Calculated properties

| Compound | Symmetry | System | Method | Remark | Result |
|---|---|---|---|---|---|
| NbWSe3Te | P3m1, no. 156 | +1% uniaxial strain along [1-100] | r2SCAN+D3(BJ) | - | volume 22.5 Å³ per atom |
| Ru2RhNiAl4 | R-3m | - | PBEsol | - | density of states within about 0.2 eV of the Fermi level 0.194 states/eV per atom |
| In4CdAs4S | R3m, no. 160 | - | PET-OMat-S+D3(BJ) (machine-learned potential) | - | energy of formation -0.26 eV per atom |
| ordered K0.5Na0.5LiSe | P4mm, no. 99 | - | PBE+D3(BJ) | without LO-TO splitting | top optical phonon 396 cm⁻¹ |